r2SCAN meta-GGA predicts that Cl on O's site in amorphous In-Ga-Zn oxide (In:Ga:Zn = 10:1:1) (mean over sites, Fermi level at the conduction band minimum, against ½Cl2 and ½O2) (remark: a learned potential made the glass; not checked against measurements; the sites that gave a value needn't be typical; some sites trap no further electrons; some of its traps are shallow in r2SCAN, and may ionise in a larger cell) has a formation energy in charge state -1 of 3.02 eV.